[LAK with a full core hole on r2SCAN geometries] amorphous InGaZnO4 of low density (5.24 g/cm³), O atom (neighbours Ga at 1.83 Å (which has 4 O), Ga at 1.89 Å (5 O), Ga at 1.95 Å (5 O)), defect-free, quenched sample 1, 1 eV broadening, energy scale calibrated to ZnO's measured peak (remark: not checked against measurements; a learned potential made the glass): peak absorption cross section at the oxygen K edge (1st peak out of 3) = 1.21 Mb, O K-edge XAS peak cross-section (peak 2 of 3) = 0.76 Mb, absolute height of the 3rd of 3 oxygen K-edge absorption peaks = 0.74 Mb